Q: What does learned potential, on a structure that it relaxed and DFT didn't give for Hf2CuSi2 (10-1) (C2/m)?
A: The CO adsorption energy from a machine learning potential (structure relaxed with that potential, not DFT) is -2.73 eV.

Q: What does r²SCAN, against HSE06's band edges give for the Cd_Y defect in LaYO2(O2) (Cm)?
A: The acceptor transition level relative to the valence band maximum is 1.35 eV and the depth ΔE of the deepest defect level from the closer of Ec and Ev is 1.35 eV.

Task: estimate the DFT (r2SCAN) result for Y3Te2 (Pnma).
Answer: ρ 6.04 g/cm3, energy relative to competing phases -4 meV/atom, cohesive energy of the solid 4.63 eV atom⁻¹ and N(EF) 0.38 per eV per atom

Q: What does DFT (r2SCAN) give for In2WO6 (P321)?
A: The theoretical minimum direct energy gap is 3.21 eV.

Q: What does DFT (r2SCAN) give for Mo3Mn3B8 (Pmm2)?
A: The compression modulus is 230 GPa.

Task: estimate the DFT (r2SCAN) result for the (010) surface of Hg2BeTe3 (Cmc21) (remark: on (010), next to Hg and Te).
Answer: dissociative adsorption barrier of gas-phase H2 (r2SCAN) 1.471 eV, transition-state energy ETS for dissociative adsorption of H2 (r²SCAN) 1.47 eV and H2 dissociated-state energy with the fragments next to each other (r2SCAN meta-GGA) 0.93 eV

Q: What does DFT (r2SCAN) give for the v_Se⁰ defect in kesterite Cu2MgSnSe4 (Se-rich)?
A: The ΔEf is 2.1 eV.

Task: estimate the DFT (r2SCAN) result for Ag5Al4 (001) (P-1).
Answer: surface energy σ 0.9 J m⁻²